First-principles data

AlAsO4 (I41md) | DFT (r2SCAN) | C11: 505 GPa | C12: -10.5 GPa | C13: 150 GPa | C33: 546 GPa | C44: 168 GPa | C66: 72.3 GPa
perovskite GaLuO3 (Pnma, No. 62) | hybrid DFT (HSE06) | calculated smallest direct gap: 5.74 eV | calculated Eg (with SOC): 5.69 eV